Simulation summary

Q: What does PBEsol give for a (010) slab of TiTaMo$_{4}$ in Cmmm, orthorhombic (4.8-Å-thick slab)?
A: The surface energy is 3.9 J/m^2.

Task: estimate the r²SCAN result for the (110) surface of Mg5Zn in P4/mmm (4.5 Å film).
Answer: surface energy 0.8 J/m^2

Task: estimate the PET-MAD-S 1.6 (machine-learned potential) result for a (100) slab of Pd$_{7}$AlGe$_{2}$ in I4/mmm, tetragonal (4.0-Å-thick slab).
Answer: surface energy 1.5 J/m^2

Task: estimate the r²SCAN result for a (11$\bar{2}$0) slab of AgSnBi in R$\bar{3}$m, rhombohedral (6.7-Å-thick slab).
Answer: surface energy 0.5 J/m^2

Q: What does PET-OMAD-S (machine-learned potential) give for a (10$\bar{1}$1) slab of Ag$_{6}$Cu in R$\bar{3}$, rhombohedral (14.2-Å-thick slab)?
A: The surface energy is 1.3 J/m^2.

Task: estimate the HSE12 result for a (101) slab of Sr$_{2}$SbBr in I4$_{1}$/amd, tetragonal (5.8-Å-thick slab) (remark: doubtful: it includes the strain energy of another functional's geometry).
Answer: surface energy 0.4 J/m^2

Task: estimate the HSE06 result for a (100) slab of LaRuPdSi$_{2}$ in I$\bar{4}$m2, tetragonal (8.2-Å-thick slab) (remark: doubtful: it includes the strain energy of another functional's geometry).
Answer: surface energy 1.7 J/m^2

Task: estimate the TM result for a (110) slab of YPtPdIn in F$\bar{4}$3m, cubic (4.7-Å-thick slab) (remark: doubtful: it includes the strain energy of another functional's geometry).
Answer: surface energy 1.3 J/m^2

Task: estimate the MACE-MPA-0 (machine-learned potential) result for a (101) slab of HfZr$_{4}$Zn in P4/mmm, tetragonal (12.2-Å-thick slab).
Answer: surface energy 1.7 J/m^2

Task: estimate the BEEF-vdW result for a (0001) slab of Fe in R$\bar{3}$m, rhombohedral (13.5-Å-thick slab).
Answer: surface energy 2.8 J/m^2
Measurements on Fe (bcc, Im-3m) find a mean surface energy of 2.1 J/m².

Q: What does PBEsol give for a (110) slab of Au$_{5}$AgZn$_{4}$ in P4/mmm, tetragonal (6.4-Å-thick slab)?
A: The surface energy is 1.0 J/m^2.

Q: What does r²SCAN give for the (100) surface of RhAu3Cu4 in C2/m (6.0 Å film)?
A: The surface energy is 1.6 J/m^2.